Computed values

When CuNi2F6 (space group C2/m, monoclinic) is calculated with DFT-PBE, the average volume per atom is 12 A^3/atom.
We ran DFT-r2SCAN on SrHgF4 (space group I41/amd, tetragonal) and found that its average volume per atom is 15 A^3/atom.